We ran LDA on VRu3B (Pm-3m) and found that its volume is 12.3 Å^3/atom.